DFT-HSE06 predicts that the Al-N pair (Al_Zr–N_O) in HfZrO4 [Pc] (polar orthorhombic phase, Hf and Zr in alternate (001) planes, charge +1, spin 1/2, on the O site with 1 Hf and 2 Zr at a mean 2.11 Å, about C1 symmetry, nucleus: N with 1 O at 1.41 Å, 1 Al at 1.93 Å and 1 Hf at 2.34 Å, part of the defect and with the most spin) has a ¹⁴N principal hyperfine coupling constant (smallest in magnitude) of -7.91 MHz, a ¹⁴N principal hyperfine coupling constant (middle by magnitude) of -9.91 MHz, a largest-magnitude principal value of the ¹⁴N hyperfine tensor of 118 MHz and a core spin-polarisation contribution to the ¹⁴N Fermi contact term of -42.3 MHz.
DFT-HSE06 predicts that the Mg-S pair (Mg_Al–S_N) in AlN (charge +1, spin 1/2, about Cs symmetry, nucleus: N with 4 Al at 1.86 to 1.90 Å, 2.96 Å from the atom with the most spin, mean of 2 alike) has a ¹⁴N principal hyperfine coupling constant (smallest in magnitude) of -0.67 MHz, a ¹⁴N principal hyperfine coupling constant (middle by magnitude) of -0.71 MHz, a largest-magnitude principal value of the ¹⁴N hyperfine tensor of 4.28 MHz and a core spin-polarisation contribution to the ¹⁴N Fermi contact term of -1.49 MHz.
DFT-HSE06 predicts that the Li-P pair (Li_Ga–P_N) in GaN (charge -1, spin 1/2, about C3v symmetry, nucleus: N with 3 Ga at 1.89 to 1.90 Å and 1 Li at 1.96 Å, 3.1 Å from the atom with the most spin, mean of 3 alike) has a ¹⁴N principal hyperfine coupling constant (smallest in magnitude) of 7.74 MHz, a ¹⁴N principal hyperfine coupling constant (middle by magnitude) of 7.77 MHz, a largest-magnitude principal value of the ¹⁴N hyperfine tensor of 20.8 MHz and a core spin-polarisation contribution to the ¹⁴N Fermi contact term of -4.22 MHz.
DFT-HSE06 predicts that Bi substituting for Si in Si2N2O [Cmc21] (charge 0, spin 1/2, about C1 symmetry, nucleus: N with 2 Si at 1.69 to 1.70 Å and 1 Bi at 2.12 Å, 3.46 Å from the atom with the most spin) has a ¹⁴N principal hyperfine coupling constant (smallest in magnitude) of 18.8 MHz, a ¹⁴N principal hyperfine coupling constant (middle by magnitude) of 18.9 MHz, a largest-magnitude principal value of the ¹⁴N hyperfine tensor of 29.9 MHz and a core spin-polarisation contribution to the ¹⁴N Fermi contact term of -3.12 MHz.
DFT-HSE06 gives the B-Be pair (B_N–Be_B) in h-BN (at the measured lattice, charge 0, spin 1/2, about Cs symmetry, nucleus: N with 3 B at 1.45 Å, 3.3 Å from the atom with the most spin) a ¹⁴N principal hyperfine coupling constant (smallest in magnitude) of 1.59 MHz, a ¹⁴N principal hyperfine coupling constant (middle by magnitude) of 1.63 MHz, a largest-magnitude principal value of the ¹⁴N hyperfine tensor of 3.65 MHz and a core spin-polarisation contribution to the ¹⁴N Fermi contact term of -0.55 MHz.
DFT-HSE06 gives the Al-Si pair (Al_Si–Si_N) in β-Si3N4 (charge +1, spin 1/2, on the N site with 3 Si at a mean 1.73 Å, about C1 symmetry, nucleus: N with 2 Si at 1.68 to 1.71 Å and 1 Al at 1.79 Å, 2.67 Å from the atom with the most spin) (remark: this charge is never the stable one) a ¹⁴N principal hyperfine coupling constant (smallest in magnitude) of 21.0 MHz, a ¹⁴N principal hyperfine coupling constant (middle by magnitude) of 21.2 MHz, a largest-magnitude principal value of the ¹⁴N hyperfine tensor of 36.5 MHz and a core spin-polarisation contribution to the ¹⁴N Fermi contact term of -4.68 MHz.